First-principles data

At the DFT-r2SCAN level, Ca on Y's site in cubic Y2O3 (space group Ia-3) (on the 8a site with 6 O neighbours at a mean 2.28 Å) shows a net atomic charge of Ca from Bader analysis, defect charge state +1 of 1.58 e.